We ran r2SCAN on the (103) surface of CaNi2Ge2 (space group I4/mmm) (ending in Ni over Ge) and found that its workfunction is 3.95 eV.
When the tetragonal Sn2Y2La2O (1 0 3) surface (space group No. 139) (outermost layer a half layer of Y, subsurface La) is calculated with r2SCAN, the workfunction is 2.43 eV.
We ran r2SCAN on the tetragonal PtEuAs (0 0 1) surface (space group No. 109) (outermost layer a half layer of Eu, subsurface Pt) and found that its workfunction is 2.45 eV.
When the orthorhombic NiZn2O4 (1 0 1) surface (space group No. 74) (outermost layer Zn, subsurface Zn and 4 O) is calculated with r2SCAN, the workfunction is 3.05 eV.
We ran r2SCAN on the tetragonal Ir2NbTiLa (1 0 1) surface (space group No. 119) (outermost layer Ti, subsurface Ir) and found that its workfunction is 3.45 eV.
When the tetragonal Ru2EuGe2 (0 0 1) surface (space group No. 139) (outermost layer Ge, subsurface 2 Ru) is calculated with r2SCAN, the workfunction is 4.85 eV.
When the (100) surface of La2Pt4CuSi3 (space group P-4m2) (ending in LaPt2CuSi over LaPt2Si2) is calculated with r2SCAN, the workfunction is 3.70 eV.
We ran r2SCAN on the tetragonal Co4Fe3Ge (1 0 1) surface (space group No. 123) (outermost layer 2 Co, subsurface 2 Fe) and found that its workfunction is 4.10 eV.
We ran r2SCAN on the cubic strontium iron molybdate (3 3 1) surface (space group No. 225) (outermost layer 2 O (out of SrO3), subsurface SrO (out of SrO3) and Mo) and found that its workfunction is 3.87 eV.
We ran r2SCAN on the monoclinic Hf2Y2N3 (1 0 0) surface (space group No. 12) (outermost layer a half layer of N, subsurface Y) and found that its workfunction is 4.47 eV.
We ran r2SCAN on the hexagonal CrBeCe3S7 (10-11) surface (space group No. 173) (outermost layer S, subsurface a half layer of S and Cr) and found that its workfunction is 5.17 eV.
We ran r2SCAN on the double perovskite OsBa2NaO6 (1 0 0) surface (outermost layer a half layer of O, subsurface NaOsO4) and found that its workfunction is 5.55 eV.
When the tetragonal ZnMg6CuO8 (0 0 1) surface (space group No. 123) (outermost layer CuMgO2, subsurface Mg2O2) is calculated with r2SCAN, the workfunction is 4.49 eV.
When the tetragonal Ga4Pd3IrLa2 (1 0 0) surface (space group No. 115) (outermost layer LaPd2Ga2, subsurface LaIrPdGa2) is calculated with r2SCAN, the workfunction is 3.88 eV.
When the (111) surface of La3Rh4Sn13 (space group Pm-3n) (ending in 3 Sn over 3 Sn) is calculated with r2SCAN, the workfunction is 4.13 eV.
When the cubic Pd4LaSr (1 1 1) surface (space group No. 216) (outermost layer Sr, subsurface 3 Pd) is calculated with r2SCAN, the workfunction is 2.33 eV.
We ran r2SCAN on the orthorhombic diruthenium trisilicide (1 1 0) surface (outermost layer Si, subsurface Si and Si) and found that its workfunction is 4.78 eV.
We ran r2SCAN on the cubic copper ditelluride (2 1 0) surface (space group No. 205) (outermost layer Cu, subsurface 2 Te) and found that its workfunction is 5.12 eV.
We ran r2SCAN on the (110) surface of NaAu2 (space group Fd-3m) (ending in half a plane of Au over NaAu) and found that its workfunction is 4.01 eV.
We ran r2SCAN+rVV10 on the cubic PdBiTe (1 0 0) surface (space group No. 198) (outermost layer BiTe, subsurface 2 Pd) and found that its workfunction is 4.53 eV.
When the (100) surface of ZrNi4Zn (space group F-43m) (ending in half a plane of Zn over 2 Ni) is calculated with r2SCAN, the workfunction is 4.70 eV.
When the beta-PtTi (1 0 0) surface (outermost layer a half layer of Pt, subsurface Ti) is calculated with r2SCAN, the workfunction is 4.72 eV.
When the tetragonal Sn3La6O2 (0 0 1) surface (space group No. 139) (outermost layer La, subsurface Sn) is calculated with r2SCAN, the workfunction is 2.79 eV.
When the tetragonal Ag3Mg4 (1 0 1) surface (space group No. 139) (outermost layer Ag, subsurface Mg) is calculated with r2SCAN, the workfunction is 3.67 eV.